Calculated properties

At the PBEsol level, Co1 Cu9 Sb2 (P-3m1, no. 164) shows a spin polarisation near the Fermi level of -41.00 % and a largest spin moment on one atom of 1.265 μB.